Simulation summary

[HISS] LiMnF4 in P21/c, No. 14, (001) surface, thickness t = 13.1 Å: net magnetic moment = 0.7 μB/atom
[DFT-r2SCAN] FeCoSn2 in P4/mmm: net magnetic moment = 0.5 μB/atom